First-principles data

r2SCAN+rVV10 with HSE06 band edges gives a bismuth telluride (0001)/YCuS2 (001) heterostructure a valence band offset of Bi2Te3 with respect to YCuS2 of 0.43 eV and a conduction band offset of Bi2Te3 with respect to YCuS2 of -2.13 eV.